According to r2SCAN meta-GGA, the recoil ejection of Cl from the surface of initially bare Ge(100), with buckled dimers (p(2×2)), then modified (added Cl: 6.3 per nm²) (kick along the outward normal to the Cl atom, which has 1 Cl-Ge bond to the surface and is outermost, 1.28 nm² cell at 0 K) (remark: Bader's method divides the host's own bonds unreliably) has a mean Bader charge of the Ge bonded to it (before the kick) of 0.48 e.

At the DD-PBE0 on HSE06 geometries level, the (F_O–F_O) defect complex in HfSiO4 (hafnium orthosilicate) in I41/amd (charge +1, spin 1/2, about C2 symmetry, nucleus: O with 1 Si at 1.63 Å and 2 Hf at 2.19 to 2.24 Å, 1.63 Å from the atom with the most spin, mean of 2 alike) (remark: this charge is never the stable one; the sign means little, as η is near 1) shows a quadrupole coupling eQVzz/h of ¹⁷O of -3.37 MHz.

At the rev-vdW-DF2 level, SiHCl3* → SiHCl2* + Cl* on F-precovered, Si-terminated TaSi2(10-12) (15.7 F/nm²) (slab area 1.53 × 10⁻¹⁴ cm² per cell) (remark: this method missed its lab check on clean surfaces' barriers; the layer has a lower arrangement that the search missed; the surface itself rearranges; counts from the reactant's rearranged layer; the top may be too high, as its layer is in a higher form than the reactant's; the search may have missed a lower arrangement of the layer; may include a further rebuilding of the surface; further bonds break past the saddle) shows an energy of the transition state relative to the gas-phase reactant of 2.34 eV.

At the LC-ωPBE-D3(BJ)/SMD//B3LYP-D4 level, Ge–O bond cleavage in Ge(OH)3-OSiH3 (a cluster model of SiGe oxide) by HF in aqueous solution (+1 explicit H2O, [etchant] = 1 M, associative route) (remark: this method missed its lab check) shows a Gibbs energy of the reactant complex relative to the separated reactants (25 °C) of 24.3 kJ/mol, a Gibbs energy of the first transition state relative to the separated reactants (Ge-F forms and 2 H transfers, 25 °C) of 51.4 kJ/mol, a Gibbs energy of the second transition state relative to the separated reactants (2 H transfers, 25 °C) of 44.9 kJ/mol, a Gibbs energy of the second intermediate relative to the separated reactants (adduct, 25 °C) of 24.6 kJ/mol, a Gibbs energy of the third transition state relative to the separated reactants (Ge-O breaks, 25 °C) of 32.7 kJ/mol and a Gibbs energy of the product complex relative to the separated reactants (25 °C) of 22.9 kJ/mol.

According to harmonic transition-state theory on rev-vdW-DF2, the reaction Co(EtCp)2* + H* → Co(EtCp)* + EtCpH* on Co(0001) (EtCpH: 1-ethylcyclopentadiene) (remark: this method missed its lab check on barriers; the path may rise further; an H atom lies under the surface at this top, so a lower path may exist; only an estimate, as no saddle converged) has a log10 of the forward rate constant in s⁻¹ (200 °C, per site at unit coverages) of -0.7, a log10 of the forward rate constant in s⁻¹ (300 °C, per site at unit coverages) of 1.6, a log10 of the forward rate constant in s⁻¹ (400 °C, per site at unit coverages) of 3.2 and a log10 of the backward rate constant in s⁻¹ (300 °C, per site at unit coverages) of -4.4.

According to r2SCAN meta-GGA, cleavage on the (10-11) plane of ZrB2 (zirconium diboride) in P6/mmm (AlB2-type structure, cleaved across a 1.45 Å interplanar gap, B-terminated on both faces) has a rigid separation energy (at a rigid opening of 1.05 Å) of 4.063 J/m², a rigid separation energy (at a rigid opening of 1.4 Å) of 5.097 J/m², a rigid separation energy (at a rigid opening of 1.9 Å) of 5.855 J/m², a rigid separation energy (at a rigid opening of 2.6 Å) of 6.175 J/m², a rigid separation energy (at a rigid opening of 3.6 Å) of 6.303 J/m² and a rigid separation energy (rigidly separated, far apart) of 6.341 J/m².

At the r2SCAN meta-GGA level, an O atom (bonded to 2 Ga and 1 Zn; 3.14 Å from the defect) at an O vacancy (charge 0; the missing O was bonded to 3 In; nearest metals In at 1.9 Å, In at 2.0 Å, In at 2.6 Å, Ga at 2.7 Å and Ga at 3.2 Å) in amorphous multicomponent oxide with In, Ga and Zn cations in a mole ratio of 2:1:3 (remark: such values missed their lab check; a learned potential made the glass) shows a quadrupole coupling C_Q of ¹⁷O of 4.71 MHz and a field-gradient asymmetry η of 0.32.

At the LAK on r2SCAN geometries level, a Ga atom (neighbours O at 1.82, 1.86, 1.86 and 1.90 Å; nearest metal Ga at 2.90 Å; 3.57 Å from the defect) at interstitial H (charge +1; as a hydroxyl; nearest metals In at 2.5 Å, Ga at 2.6 Å, In at 2.6 Å, Ga at 2.8 Å and In at 2.8 Å) in amorphous InGaO_x (In/Ga = 2/1) (remark: such values missed their lab check; a learned potential made the glass) shows a quadrupole coupling C_Q of ⁷¹Ga of 16.8 MHz and a field-gradient asymmetry η of 0.85.

At the HSE06 + one-dimensional multiphonon theory level, Sb on Si's site next to interstitial Si in diamond cubic Si in Fd-3m (net spin 0 μB at charge +1 and 1 μB at charge 0, in a metastable form at charge +1 and 0) (remark: from an extrapolated curve; other routes probably dominate; such values missed their lab check badly, and real capture can be far faster) shows a direct multiphonon capture cross-section at 300 K (electron capture at charge +1) of 2e-14 cm², a direct multiphonon capture cross-section at 150 K (electron capture at charge +1) of 8.4e-15 cm², a direct multiphonon capture cross-section at 450 K (electron capture at charge +1) of 3.2e-14 cm², a direct multiphonon capture coefficient at 300 K (electron capture at charge +1) of 4.2e-07 cm³/s and an activation energy of the capture cross-section near 300 K (electron capture at charge +1) of 0.03 eV.

At the r2SCAN+rVV10 with HSE06 band edges level, Er_Mo in 2H-molybdenum diselenide in P63/mmc (Δμ_Er = 0 eV, Δμ_Mo = 0 eV, relative to the elemental phases) (remark: the guest's 4f shell is frozen; not checked against measurements) shows a formation energy with Fermi level at valence band top (charge +1) of 0.22 eV, a formation energy with Fermi level at valence band top (charge 0) of 0.10 eV, a formation energy with Fermi level at valence band top (charge -1) of 0.44 eV, a formation energy with Fermi level at valence band top (charge -2) of 1.21 eV, a formation energy with Fermi level at valence band top (charge -3) of 2.47 eV and a formation energy with Fermi level in mid gap of -0.26 eV.

According to rev-vdW-DF2, Nb in place of one Pd atom 3.9 Å below the Pd(100) surface has a height of Nb above the clean surface's top atoms of -3.86 Å, a displacement of Nb from the lattice site of 0.02 Å, a distance from Nb to the nearest Pd of 2.73 Å, a Bader charge of Nb of 1.48 e and a largest displacement of a host atom of 0.04 Å.

At the r2SCAN meta-GGA level, the O interstitial near the SiO2/4H-SiC(11-20) interface (1.4 Å into the 4H-SiC from interface 1, bonded to 2 Si at charge +2, bonded to 3 Si at charge -2) (remark: one site in one model; includes a wider rearrangement of the stack; its rebonding leaves an atom further out short of a bond; the defect moves or rebonds away from this site; the same calculation in HSE06 missed its lab check) shows a transition level above valence band of 4H-SiC (+1/0) of 0.64 eV.